DFT results

uncoated RuAl(110) substrate, ordered monolayer of the carboxylic acid C3H6O2 (R-COOH → RCOO* + ½ H2, R = ethyl), coverage 3.19 molecules nm⁻², 2 per surface cell by rev-vdW-DF2 (remark: r2SCAN+rVV10's magnetism here may be an artefact) => number of adsorbate–surface bonds averaged over the molecules 2 per molecule, bond length ⟨r(O_mol–Ru_surf)⟩ 2.11 angstrom